First-principles data

Formula & Symmetry & Case & Method & Result \\
\hline
Nb3VTa2C6 & C2/m & (100) plane strained biaxially by +1.5% & PET-OMAD-S (machine-learned potential) & energy relative to the unstrained cell 9.053 meV/atom; mean in-plane stress, positive in tension 8.857 GPa \\
In3ScN4 & Pm-3m & [111] axis strained uniaxially by +2.4% & PBE & energy relative to the unstrained cell 6.493 meV/atom; uniaxial stress, positive in tension 7.040 GPa \\